intermetallic TiAu5 (space group P-62m) by r2SCAN meta-GGA (remark: doubtful: the average over energy may be far from the value at the Fermi level itself, and can even change the other way) → density of states within about 0.2 eV of the Fermi level 0.645 states/eV per atom